HSE06 hybrid DFT run on TaMo2RuGe8 (Pm), neutral germanium monovacancy (site 6 of 8), pure-element reservoirs, 24-atom supercell (remark: doubtful: it includes the strain energy of another functional's geometry) finished: E_form = 2.0 eV
MACE-MPA-0 (machine-learned potential) run on CaPtN (P42/mmc), neutral calcium monovacancy, pure-element reservoirs, 24-atom supercell finished: E_form = 3.4 eV
r2SCAN meta-GGA run on Sc3MnAl3Si2 (P31m), neutral silicon antisite on the aluminum site, pure-element reservoirs, 27-atom supercell (remark: not the ground state) finished: E_form = 0.1 eV
r2SCAN meta-GGA run on CuGaBr4 (I-4), neutral gallium monovacancy, pure-element reservoirs, 30-atom supercell finished: E_form = 4.4 eV
r2SCAN meta-GGA run on Ta5W2 (R-3m), neutral Ta-on-W antisite, 28-atom cell, W-rich finished: E_form = 0.4 eV
r²SCAN+SOC run on Sc2Rh5CuB2 (P4/mbm), neutral copper antisite on the rhodium site (4-fold site), pure-element reservoirs, 40-atom supercell finished: E_form = 1.2 eV
PET-MAD-S 1.6 (machine-learned potential) run on Pb6S2Se3Te (P3m1), neutral selenium antisite on the sulfur site (site 1 of 2), pure-element reservoirs, 36-atom supercell finished: E_form = 0.0 eV
r²SCAN+rVV10 run on HfSn2S6 (P-3m1), neutral interstitial lithium atom, pure-element reservoirs, 36-atom supercell (remark: doubtful: it includes the strain energy of another functional's geometry) finished: E_form = -1.7 eV
PET-OMat-S (machine-learned potential) run on Ti6TaCo5 (Immm), neutral Co vacancy (site 1 of 3), 24-atom cell, from the pure elements finished: E_form = 1.7 eV
r2SCAN meta-GGA run on MnPt8 (I4/mmm), neutral manganese antisite on the platinum site (next to 2 Mn and 10 Pt), Pt-rich limit, 27-atom supercell finished: E_form = 0.5 eV
AM05 run on Zr3C2S (P63/mmc), neutral Zr vacancy (3-fold site), 48-atom cell, from the pure elements (remark: doubtful: it includes the strain energy of another functional's geometry) finished: E_form = 5.4 eV
DFT (PBEsol) run on HfMoFe4 (F-43m), neutral molybdenum antisite on the hafnium site, pure-element reservoirs, 24-atom supercell finished: E_form = 0.5 eV
PET-OMat-S (machine-learned potential) run on Ba3SiCl2 (Immm), neutral silicon monovacancy, pure-element reservoirs, 30-atom supercell finished: E_form = 1.3 eV
HSE06 hybrid DFT run on BaSrZn2 (R3m), neutral Zn vacancy (site 1 of 2), 28-atom cell, from the pure elements (remark: doubtful: it includes the strain energy of another functional's geometry) finished: E_form = 0.8 eV
MACE-MPA-0 (machine-learned potential) run on CaPt3B (P-6m2), neutral Pt vacancy, 30-atom cell, from the pure elements finished: E_form = 1.8 eV
HSE06 hybrid DFT run on Zr6CoSn2 (P-62m), neutral tin monovacancy, pure-element reservoirs, 27-atom supercell (remark: doubtful: it includes the strain energy of another functional's geometry) finished: E_form = 3.6 eV
BEEF-vdW run on CuGa4Al (I4/mcm), neutral aluminum monovacancy, pure-element reservoirs, 24-atom supercell (remark: doubtful: it includes the strain energy of another functional's geometry) finished: E_form = -0.3 eV
r2SCAN meta-GGA run on BaRhPtIn2 (P4/nmm), neutral barium monovacancy, pure-element reservoirs, 30-atom supercell finished: E_form = 3.7 eV
HSE06 hybrid DFT run on NiSO4 (Cmcm), neutral interstitial nickel, pure-element reservoirs, 36-atom supercell (remark: not the ground state; doubtful: it includes the strain energy of another functional's geometry) finished: E_form = 3.3 eV
vdW-DF2 run on Rh3Ni3Cu2Al8 (P4/mmm), neutral Rh-on-Al antisite (14-fold site), 32-atom cell, from the pure elements (remark: doubtful: it includes the strain energy of another functional's geometry) finished: E_form = 1.2 eV
PET-MAD-S 1.6 (machine-learned potential) run on Ta2CN (P-6m2), neutral interstitial nitrogen, pure-element reservoirs, 32-atom supercell finished: E_form = 0.0 eV
DFT (PBEsol) run on B1 LaS, neutral lanthanum monovacancy, S-rich limit, 32-atom supercell finished: E_form = -1.6 eV
MACE-MPA-0 (machine-learned potential) run on Nb6Mn5Ru (Immm), neutral niobium monovacancy (next to 7 Mn, 6 Nb and 1 Ru), pure-element reservoirs, 24-atom supercell finished: E_form = 3.0 eV
HSE06 hybrid DFT run on La5Pd2Au (I4/mcm), neutral gold monovacancy, pure-element reservoirs, 32-atom supercell (remark: doubtful: it includes the strain energy of another functional's geometry) finished: E_form = 2.3 eV
HSE06 hybrid DFT run on PtRh2S4 (I41/amd), neutral S vacancy, 28-atom cell, from the pure elements (remark: doubtful: it includes the strain energy of another functional's geometry) finished: E_form = 2.3 eV
r²SCAN+SOC run on Sc2CuGa2 (P4/mbm), neutral scandium monovacancy, pure-element reservoirs, 30-atom supercell (remark: doubtful: it includes the strain energy of another functional's geometry) finished: E_form = 3.3 eV
HSE06 hybrid DFT run on Ba4As (I4/m), neutral arsenic monovacancy, Ba-rich limit, 25-atom supercell (remark: doubtful: it includes the strain energy of another functional's geometry) finished: E_form = 0.6 eV
DFT (PBEsol) run on Ti3Pt2PdZn2Al (Amm2), neutral platinum antisite on the zinc site, pure-element reservoirs, 27-atom supercell finished: E_form = -0.7 eV
rVV10 run on HfSnS2Te2 (P-3m1), neutral H interstitial, 24-atom cell, from the pure elements finished: E_form = 0.5 eV
PET-OMat-S (machine-learned potential) run on Ga5AlP3Sb3 (Pmm2), neutral phosphorus monovacancy (site 3 of 3), pure-element reservoirs, 24-atom supercell finished: E_form = 2.9 eV
DFT (PBEsol) run on MgZr3N (Pm-3m), neutral nitrogen monovacancy, pure-element reservoirs, 35-atom supercell finished: E_form = 4.7 eV
r2SCAN meta-GGA run on LaY3Ni8 (Cm), neutral nickel monovacancy (site 1 of 4), pure-element reservoirs, 36-atom supercell finished: E_form = 1.5 eV